Crystal; Symmetry; System; Theory; Remark; Result; measured
tetragonal BaCdTe2; I-4m2; -; HSE06; -; calculated smallest direct gap 1.716 eV; -
tetragonal BeNaAgSiSe4; I-4; uniaxial strain ε = -2.4% along [110]; PBEsol; -; calculated smallest direct gap 1.588 eV; -
tetragonal ordered CsO4I0.5Br0.5; I-4m2; (001)-plane biaxial strain: +1.5%; r2SCAN; without LO-TO splitting; top optical phonon 889 cm⁻¹; -
monoclinic PbCdBr2I2; C2/m; -; r2SCAN+rVV10; doubtful; hole mass (harmonic mean over directions) 0.901 m_e; -
monoclinic Ag2ZnSiS3Se; Cm; -; HLE16; -; "mean electronic relative permittivity 4.685; long-wavelength refractive index (mean over directions) 2.165"; -
InHf2Ti; P4/mmm; -; PBEsol; -; lowest optical phonon at the zone centre (negative if imaginary) 80.32 cm⁻¹; -
cubic trinickel silicide; Pm-3m; uniaxial strain ε = -1% along [110]; r2SCAN-L; -; calculated band gap 0.00 eV; unstrained Ni3Si (Pm-3m): band gap = 0 eV (metallic, no gap)
monoclinic Rb2NaRhI4Br2; C2/m; -; AM05; -; volume 40.2 Å³ per atom; -
hexagonal CsY2TlSe4; P-6m2; uniaxial strain ε = +1% along [0001]; MS-B86bl; -; "energy relative to the unstrained cell 0.517 meV/atom; uniaxial stress, positive in tension 0.535 GPa"; -
cubic NbAl; Fd-3m; -; PBEsol; doubtful; mean Fermi velocity 3.963 10⁵ m/s; -
ZnHfO3; R3c; -; MACE-MPA-0 (machine-learned potential); doubtful; bulk modulus 187 GPa; -
orthorhombic Ag2ScF5; Immm; cell parameters taken from Ag2AlF5; r2SCAN+D3(BJ)-ATM; -; calculated smallest direct gap 1.953 eV; -
tetragonal ZrPS; P4/nmm; -; optB86b-vdW; -; density of states within about 0.2 eV of the Fermi level 0.329 states/eV per atom; -
orthorhombic La2Ir2Ni; Immm; (001)-plane biaxial strain: +1.5%; HSE06; without LO-TO splitting; top optical phonon 224 cm⁻¹; -
tetragonal TaNbMo3; I4mm; -; optB88-vdW; doubtful: it includes the strain energy of another functional's geometry; energy of formation -0.16 eV per atom; -
monoclinic Hf4NbMoC6; C2/m; -; HISS; -; volume 11.7 Å³ per atom; -
tetragonal SrRuNiSi2; I-4m2; -; AM05; -; energy of formation -0.62 eV per atom; -
orthorhombic MoAgNi2; Pmm2; -; MACE-MPA-0 (machine-learned potential); -; bulk modulus 177 GPa; -
tetragonal Ni7Al; I4/mmm; -; HSE06; "doubtful; without LO-TO splitting"; top optical phonon 332 cm⁻¹; -
rhombohedral ordered Mg0.75Cd0.25Se; R-3m; cell parameters taken from Mg3ZnSe4; r2SCAN; -; "lowest optical phonon at the zone centre (negative if imaginary) 71.75 cm⁻¹; mean electronic relative permittivity 6.504; long-wavelength refractive index (mean over directions) 2.550"; -
orthorhombic BaMg2SeS2; Immm; uniaxial [001] strain of +3%, laterally clamped; r2SCAN; without LO-TO splitting; top optical phonon 284 cm⁻¹; -
tetragonal CaMg2Cd3; P4/mmm; -; optPBE-vdW; -; energy of formation -0.22 eV per atom; -
cubic VPtGa; F-43m; -; vdW-DF-C09; -; calculated smallest direct gap 0.345 eV; -
orthorhombic ordered Ga0.5Al0.5P; Pmn21; -; r2SCAN+D4+SOC; doubtful: it includes the strain energy of another functional's geometry; energy of formation -0.62 eV per atom; -